Calculated properties

(101) face of alpha-cristobalite SiO2 carrying 4.9 hydroxyls per square nanometre as single silanols, C atom (in C12H31MoN4; bonded to N and 3 C; C-N 1.44 Å, C-C 1.54 Å) of the adsorbed product of the step O-H* + Mo(NtBu)2(NMe2)2 → O-Mo(NtBu)(NHtBu)(NMe2)2*, coverage 0.61 per nm²; r²SCAN on r²SCAN+rVV10 geometries (remark: the product may have lower forms); Bader charge of C (ground state): 0.43 e; Bader charge of C (with the core hole, counting its charge): -0.67 e; adsorbate's gain of Bader electrons with the core hole (which overstates the charge transfer): 0.13
bare TiN(100), C atom (bonded to 2 O and C) of intact adsorbed acetic acid, coverage 0.86 per nm²; r²SCAN on r²SCAN+rVV10 geometries; Bader charge of C (ground state): 1.60 e; Bader charge of C (with the core hole, counting its charge): 0.32 e; adsorbate's gain of Bader electrons with the core hole (which overstates the charge transfer): 1.11
(2×2)-O/Ru(0001) (0.25 ML, hcp hollow), C atom (bonded to 3 H and N; one of 2 alike) of intact adsorbed SiH3(NMe2), coverage 0.99 per nm²; r²SCAN on r²SCAN+rVV10 geometries (remark: at best metastable, as a reacted form is lower); Bader charge of C (ground state): 0.24 e; Bader charge of C (with the core hole, counting its charge): -0.83 e; adsorbate's gain of Bader electrons with the core hole (which overstates the charge transfer): 0.34
amorphous HfO2 bearing 6.7 OH groups per square nanometer, C atom (bonded to H, 2 C and Hf; one of 5 alike) of intact adsorbed HfCp(NMe2)3, coverage 0.84 per nm²; r²SCAN on r²SCAN+rVV10 geometries (remark: one small patch, and a learned potential made the glass; at best metastable, as a reacted form is lower; a bond of the surface opens); Bader charge of C (ground state): -0.22 e; Bader charge of C (with the core hole, counting its charge): -1.28 e; adsorbate's gain of Bader electrons with the core hole (which overstates the charge transfer): 0.11; range of the initial-state C 1s shifts over the like atoms (highest less lowest): 0.10 eV
bare Mo(110) surface, C atom (bonded to 3 H and O) of intact adsorbed MeOH, coverage 0.89 per nm²; r²SCAN on r²SCAN+rVV10 geometries (remark: at best metastable, as a reacted form is lower); Bader charge of C (ground state): 0.39 e; Bader charge of C (with the core hole, counting its charge): -0.68 e; adsorbate's gain of Bader electrons with the core hole (which overstates the charge transfer): 0.46
H-terminated Si(100)-(2×1) (one H per dimer atom), C atom (in C7H10Ru; bonded to H, 2 C and Ru; one of 4 alike) of the adsorbed product of the step Si-H* + Ru(EtCp)(dmpd) → Si-Ru(EtCp)* + Hdmpd (dmpd = 2,4-dimethylpentadienyl), coverage 0.85 per nm²; r²SCAN on r²SCAN+rVV10 geometries (remark: the product may have lower forms); Bader charge of C (ground state): -0.09 e; Bader charge of C (with the core hole, counting its charge): -1.20 e; adsorbate's gain of Bader electrons with the core hole (which overstates the charge transfer): 0.43; range of the initial-state C 1s shifts over the like atoms (highest less lowest): 0.10 eV